An O atom (bonded to 2 In and 1 Ga; 2.82 Å from the defect) at interstitial H (charge -1; as H on metal; nearest metals Ga at 1.6 Å, Zn at 2.9 Å, Ga at 3.2 Å, In at 3.2 Å and Ga at 3.3 Å) in amorphous form of InGaZnO4 was studied in DFT-r2SCAN (remark: such values missed their lab check; a learned potential made the glass; usually not the lowest form at this charge), where its quadrupole coupling C_Q of ¹⁷O equals 3.76 MHz and its field-gradient asymmetry η equals 0.56.